Calculated properties

We ran r2SCAN + Boltzmann transport with a constant relaxation time on Ba5Sn3 (I4/mcm) (r2SCAN structure) (remark: this method missed its lab check on Hall coefficients for a constant mean free path; its Fermi surface is small, so slight doping could change this greatly; so anisotropic that a polycrystal's value can lie far from the mean) and found that its low-field Hall coefficient R0 for H ∥ a at T = 295 K is -110 ×10⁻¹⁰ m³/C, its weak-field ordinary Hall constant at 295 K for a c-axis field (positive if hole-like) is 199 ×10⁻¹⁰ m³/C and its low-field ordinary Hall constant at 295 K, averaged over field directions (positive if hole-like) is -6.90 ×10⁻¹⁰ m³/C.
When cleavage of nitrogen from surface-bound CH3C(CH2)(CH3)N, with CH3C(CH2)CH3 and N both staying adsorbed, on Mo5Si3(110) terminated by silicon is calculated with optB88-vdW//rev-vdW-DF2 (remark: not checked against measurements), the reaction energy with each species adsorbed separately is -0.25 eV.
When the band of the Hf-O stretch of OH bonded to Hf (mixed with the motion of the slab's own bonds; the highest in wavenumber of 3 such; one mode per cell) at the reacting site before the step Hf-O-H* + SiCl4 → Hf-O-SiCl3* + HCl (earlier: HfCl4 binds at O-H and loses Cl as HCl, then H2O replaces the grafted group's Cl with OH, releasing HCl (three times)) on (101)-oriented alpha-cristobalite SiO2 with 4.9 Q3 Si-OH surface sites per nm² (1.6 nm² cell) is calculated with DFT (PBEsol), the avg. bond length (stretching bonds) is 1.914 Å.
When [Co(HPO4)(H2O)5] in water (octahedral, quartet, ligand bound by 1 phosphoryl O, protonated at phosphoryl O; ligand, in any protonation state: phosphate) is calculated with ωB97M-V/SMD//B3LYP-D4 with no outer waters (remark: a structure keeps a stray imaginary mode), the Wiberg bond order from Co to the ligand's phosphoryl O is 0.23, the lowest Wiberg index between cobalt and an aqua ligand is 0.14 and the maximum cobalt–water bond order (Wiberg) is 0.16.
We ran LAK + Landauer transport on the asymmetric 50.1° grain boundary (2 -3 0)/(-2 8 -7) (Σ39) in CsCl-type RhAl (remark: the same calculation in r2SCAN missed its lab check on pure metals' clean boundaries) and found that its resistance-area product is 4.56 fΩ m², its mean electron reflection probability for incidence from the (2 -3 0) grain is 65.4 %, its mean electron reflection probability for incidence from the (-2 8 -7) grain is 64.7 % and its Landauer conductance per unit area is 0.1424 ×10¹⁵ S/m².
When a vacancy of Ga next to a vacancy of O in InGaZnO4 (P2/m) (Ga and Zn ordered in rows, charge 0, spin 1/2, on the O site with 2 Ga and 2 Zn at a mean 1.99 Å, about C1 symmetry, nucleus: O with 2 Ga at 1.88 to 2.17 Å and 2 Zn at 1.99 to 2.00 Å, 2.55 Å from the atom with the most spin) is calculated with r2SCAN on HSE06 geometries, the N↑ − N↓ in the atom's Voronoi cell is 0.080 electrons.
We ran DFT (r2SCAN) on an interstitial N2 molecule in a-InGaO with In:Ga = 1:5 (charge 0, as an N2 molecule, with N bonded to no metal, and N bonded to no metal) (remark: a learned potential made the glass) and found that its r(N–N) is 1.093 Å, its highest local vibrational mode frequency of the defect (harmonic, frozen host) is 2401 cm⁻¹ and its mean Bader charge on those nitrogen atoms is -0.04 e.
We ran HISS on O vacancy with added S near the amorphous SiO2/amorphous InGaZnO4 interface (model 2) (1.3 Å into the amorphous InGaZnO4 from interface 2) (remark: one site in one model; a metastable level in HSE06; includes a wider rearrangement of the stack; its depth differs with its charge; the same calculation in HSE06 missed its lab check) and found that its (+3/+2) charge transition level above the a-InGaZnO4 VBM is 1.58 eV.